Computed values

compound  system  theory  remark  result
fluorinated monoclinic HfO2(-111), with 18.3 F per nm²  surface Hf atom (bonded to 4 F and 4 O; 2.2 Å below the adsorbate-free surface's top heavy atom) beside intact adsorbed H2O, coverage 0.76 per nm²  r2SCAN ΔSCF on r2SCAN+rVV10 geometries  its lab check passed, but had no case like this; the surface is metastable, as it has a lower form; a bond of the surface opens; less sure for a transition metal in a compound  XPS chemical shift of Hf 4f7/2 from the substrate component 1.13 eV; Hf 4f7/2 BE shift from the substrate line (initial-state part only) 0.80 eV; Hf 4f7/2 final-state shift vs. the substrate line 0.33 eV
Si0.5Ge0.5(100) with OH and H coadsorbed at the Si and Ge sites, respectively, of every dimer, on alternate sides of the row  Hf atom (bonded to 4 Cl, and to O of the surface) of intact adsorbed HfCl4, adsorbed at a surface density of 0.82 × 10¹⁴ per cm²  r2SCAN ΔSCF on r2SCAN+rVV10 geometries  not checked against measurements; one random arrangement of the alloy; less sure, as electrons probably drifted into a level that the hole pulls down; less sure for a transition metal in a compound  hafnium 4f7/2 core-electron binding energy shift (ΔCEBE) from Hf bonded to 4 Cl in gaseous HfCl4 -1.99 eV; Hf 4f7/2 final-state shift (screening part only) vs. Hf bonded to 4 Cl in HfCl4(g) -1.48 eV